First-principles data

compound, space group, case, method, remark, result
V3Pd5, Cmmm, -, r²SCAN+D3(BJ)-ATM, -, N(E) within ~0.4 eV of EF 1.029 states/eV per atom
Al₃AsN₂, "P3m1, trigonal", "point defect Alᵢ⁰, 48-atom host supercell", DFT-PBEsol, -, N(E) within ~0.4 eV of EF 0.139 states/eV per atom
C₄NbTa₇, "Pm, monoclinic", -, AM05, -, N(E) within ~0.4 eV of EF 0.280 states/eV per atom
tetragonal molybdenum digermanide, -, -, WC, -, N(E) within ~0.4 eV of EF 0.266 states/eV per atom
AlC₂Ta₂Zr, "P6₃/mmc, hexagonal", -, DFT-PBEsol, -, N(E) within ~0.4 eV of EF 0.284 states/eV per atom
Ir₂TaTi, "P4/mmm, tetragonal", "point defect Nb_Ta, sublattice concentration 1/8", DFT (LDA), -, N(E) within ~0.4 eV of EF 0.618 states/eV per atom
Al₂Ga₆N₅P₃, "Cm, monoclinic", "point defect Sn_P (site 3 of 3), sublattice concentration 1/6", HISS, "doubtful: the k-mesh, or the interpolation on it, may be too coarse", N(E) within ~0.4 eV of EF 0.026 states/eV per atom
Pd₂W, "Immm, orthorhombic", -, r²SCAN+rVV10, -, N(E) within ~0.4 eV of EF 0.518 states/eV per atom
NiRhScZn, "F-43m, cubic", "point defect Co_Ni, sublattice concentration 1/8", r²SCAN+rVV10, doubtful, N(E) within ~0.4 eV of EF 0.320 states/eV per atom
Hf₇Mo₆Ti, "Pm, monoclinic", -, hybrid DFT (HSE06), -, N(E) within ~0.4 eV of EF 0.842 states/eV per atom
Sn4S7Te, Pm, -, HSE06+D3(BJ), -, N(E) within ~0.4 eV of EF 0.035 states/eV per atom
F₅Ni, "C2/c, monoclinic", -, rev-vdW-DF2, -, N(E) within ~0.4 eV of EF 0.958 states/eV per atom; spin polarization around the Fermi energy -45.05 %; maximum spin magnetic moment on a single atom 0.328 μB